DFT results

Ba4Mn3O10B in Amm2, at T = 300 K by r2SCAN+U -> frequency at 50% cumulative lattice thermal conductivity 185 cm^-1, frequency at 90% cumulative lattice thermal conductivity 405 cm^-1
monoclinic Cu2SiS3 in Cc, at 300 K by r²SCAN -> frequency at 50% cumulative lattice thermal conductivity 36 cm^-1, frequency at 90% cumulative lattice thermal conductivity 65 cm^-1
HfMn3Ba4O12 in R-3m, at T = 600 K by r2SCAN+U -> frequency at 50% cumulative lattice thermal conductivity 59 cm^-1, frequency at 90% cumulative lattice thermal conductivity 282 cm^-1
Pt2SeS3 in C2/m, at T = 300 K by r2SCAN+rVV10 -> frequency at 50% cumulative lattice thermal conductivity 70 cm^-1, frequency at 90% cumulative lattice thermal conductivity 119 cm^-1
spinel Mn2ZnO4, at T = 600 K by r2SCAN+U -> frequency at 50% cumulative lattice thermal conductivity 75 cm^-1, frequency at 90% cumulative lattice thermal conductivity 264 cm^-1
NdCsO2 in P63/mmc, at T = 600 K by r²SCAN -> frequency at 50% cumulative lattice thermal conductivity 67 cm^-1, frequency at 90% cumulative lattice thermal conductivity 152 cm^-1
HfBaGe2O7 in C2, at T = 600 K by r²SCAN -> frequency at 50% cumulative lattice thermal conductivity 61 cm^-1, frequency at 90% cumulative lattice thermal conductivity 216 cm^-1
SmKHP3O10 in P-1, at T = 300 K by r²SCAN -> frequency at 50% cumulative lattice thermal conductivity 41 cm^-1, frequency at 90% cumulative lattice thermal conductivity 170 cm^-1
stannite-type ZnCu2GeS4, at T = 300 K by r²SCAN -> frequency at 50% cumulative lattice thermal conductivity 43 cm^-1, frequency at 90% cumulative lattice thermal conductivity 76 cm^-1
Cr2SeS3 in P3m1, at T = 600 K by r2SCAN+rVV10 -> frequency at 50% cumulative lattice thermal conductivity 90 cm^-1, frequency at 90% cumulative lattice thermal conductivity 171 cm^-1
InZnGeAs3 in Cm, at T = 600 K by r2SCAN+rVV10 -> frequency at 50% cumulative lattice thermal conductivity 41 cm^-1, frequency at 90% cumulative lattice thermal conductivity 103 cm^-1
NbOBr3 in P-421m, at 300 K by r2SCAN+rVV10 -> frequency at 50% cumulative lattice thermal conductivity 222 cm^-1, frequency at 90% cumulative lattice thermal conductivity 788 cm^-1
Cr2MnF8 in I-42m, at T = 300 K by r2SCAN+U -> frequency at 50% cumulative lattice thermal conductivity 80 cm^-1, frequency at 90% cumulative lattice thermal conductivity 236 cm^-1
VPbO3 in P4mm, at T = 300 K by r2SCAN+U -> frequency at 50% cumulative lattice thermal conductivity 49 cm^-1, frequency at 90% cumulative lattice thermal conductivity 228 cm^-1
Cr2O5 in Pmmn, at T = 300 K by r2SCAN+U+rVV10 -> frequency at 50% cumulative lattice thermal conductivity 78 cm^-1, frequency at 90% cumulative lattice thermal conductivity 354 cm^-1
scheelite-type WBaO4 in I41/a, at T = 300 K by r²SCAN -> frequency at 50% cumulative lattice thermal conductivity 43 cm^-1, frequency at 90% cumulative lattice thermal conductivity 146 cm^-1
NdMnSbO in P4/nmm, at 300 K by r²SCAN -> frequency at 50% cumulative lattice thermal conductivity 55 cm^-1, frequency at 90% cumulative lattice thermal conductivity 200 cm^-1
RuZrI6 in P31m, at T = 600 K by r2SCAN+rVV10 -> frequency at 50% cumulative lattice thermal conductivity 30 cm^-1, frequency at 90% cumulative lattice thermal conductivity 73 cm^-1
In2CoO4 in Fd-3m, at T = 600 K by r2SCAN+U -> frequency at 50% cumulative lattice thermal conductivity 48 cm^-1, frequency at 90% cumulative lattice thermal conductivity 135 cm^-1
FeMo3S4 in P-1, at 600 K by r²SCAN -> frequency at 50% cumulative lattice thermal conductivity 51 cm^-1, frequency at 90% cumulative lattice thermal conductivity 216 cm^-1
ullmannite-type IrSbSe, at T = 600 K by r²SCAN -> frequency at 50% cumulative lattice thermal conductivity 59 cm^-1, frequency at 90% cumulative lattice thermal conductivity 115 cm^-1
MgAlO5P in P21/c, at T = 300 K by r²SCAN -> frequency at 50% cumulative lattice thermal conductivity 75 cm^-1, frequency at 90% cumulative lattice thermal conductivity 205 cm^-1
AuSbTe in C2/c, at T = 300 K by r2SCAN+rVV10 -> frequency at 50% cumulative lattice thermal conductivity 30 cm^-1, frequency at 90% cumulative lattice thermal conductivity 56 cm^-1
WNb2Ba4O12 in R3m, at T = 600 K by r²SCAN -> frequency at 50% cumulative lattice thermal conductivity 54 cm^-1, frequency at 90% cumulative lattice thermal conductivity 310 cm^-1